Simulation summary

formula & system & method & largest displacement of an atom of the sheet [Å] & net spin moment [μB] \\
\hline
one CH$_{4}$ molecule on free-standing graphene with a 10-atom vacancy cluster (two fused rings) edged by 8 C-H groups (one H per rim carbon) & physically adsorbed & r²SCAN+rVV10 & 0.21 & 0.00 \\